| Compound | Space group | System | Functional | Remark | Lowest phonon scattering resonance frequency (sharp or broad) from phase-shift analysis [THz] |
|---|---|---|---|---|---|
| zinc-blende boron nitride | - | P interstitial defect, charge +1 | PBEsol (partly with r2SCAN force constants) + T-matrix | not checked against measurements; the defect's scattering is probably a little low; a charged defect's resonance can depend on the cell's size | 5.8 |
| 4H-carborundum | - | Re-for-C substitution, 4H polytype, quasi-cubic (k) C site, charge +1, 2 unpaired electrons, Re relaxed off the site | r2SCAN + T-matrix | not checked against measurements; the defect's scattering is probably a little low; a charged defect's resonance can depend on the cell's size; leaves out scattering by the defect's spin or reorientation | 3.2 |
| IGZO (ZnInGaO₄) | R3m | Ta-for-In substitution, ordered model, charge +2 | HSE06 (partly with r2SCAN force constants) + T-matrix | not checked against measurements; the defect's scattering is probably a little low; a charged defect's resonance can depend on the cell's size; the real, disordered material conducts heat much less well | 1.9 |
| zinc-blende InP | F-43m | interstitial F, charge -1 | r2SCAN + T-matrix | not checked against measurements; the defect's scattering is probably a little low; a charged defect's resonance can depend on the cell's size | 3.1 |
| w-aluminium nitride | - | W-for-Al substitution, charge +1, 2 unpaired electrons | PBEsol (partly with r2SCAN force constants) + T-matrix | not checked against measurements; the defect's scattering is probably a little low; a charged defect's resonance can depend on the cell's size; leaves out scattering by the defect's spin or reorientation | 2.5 |
| C | Fd-3m | interstitial Mg, neutral | PBEsol (partly with r2SCAN force constants) + T-matrix | not checked against measurements; from a small supercell, whose images affect the defect strongly | 7.7 |
| wurtzite gallium mononitride | - | Nb-for-Ga substitution, charge +1, 1 unpaired electron | PBEsol (partly with r2SCAN force constants) + T-matrix | not checked against measurements; the defect's scattering is probably a little low; a charged defect's resonance can depend on the cell's size; leaves out scattering by the defect's spin or reorientation; from a small supercell, whose images affect the defect strongly; sensitive to a small gap between the defect's levels | 2.4 |
| magnesium monoxide (MgO) | Fm-3m | Re-for-Mg substitution, charge +2, 3 unpaired electrons | HSE06 (partly with r2SCAN force constants) + T-matrix | not checked against measurements; the defect's scattering is probably a little low; a charged defect's resonance can depend on the cell's size; leaves out scattering by the defect's spin or reorientation | 4.4 |
| β-trisilicon tetranitride | - | B-for-N substitution, 2c (on the threefold axis) N site, neutral, B relaxed off the site | PBEsol (partly with r2SCAN force constants) + T-matrix | not checked against measurements; this method makes the pure crystal's conductivity far too high | 5.2 |
| cubic aluminum monophosphide | - | Ni interstitial defect, neutral | r2SCAN + T-matrix | not checked against measurements; rough, as an atom is too loosely held to be harmonic | 1.4 |
| bixbyite diindium trioxide | - | Si-for-O substitution, charge +4, Si relaxed off the site, like an interstitial beside a vacancy | HSE06 (partly with r2SCAN force constants) + T-matrix | not checked against measurements; the defect's scattering is probably a little low; a charged defect's resonance can depend on the cell's size | 1.5 |